| Compound | System | Method | Remark | Adsorption energy E_ads (negative = bound) [eV] | Change in adsorption energy relative to the clean surface (positive = weaker binding) [eV] |
|---|---|---|---|---|---|
| PF3-precovered Ir(111) (2.9 PF3 per nm²) with adsorbed (CH3)3CNH2 | 1.03 nm² cell | r2SCAN+rVV10//rev-vdW-DF2 | the same calculation in rev-vdW-DF2 missed its lab check on clean surfaces | -1.91 | -0.08 |
| CH3 adsorbed on an aluminum-terminated Al3Ta(110) slab precovered with 17.9 tantalum atoms per nm² | 1.4 nm² cell | RPBE//rev-vdW-DF2 | the same calculation in rev-vdW-DF2 missed its lab check on clean surfaces | -2.67 | -0.88 |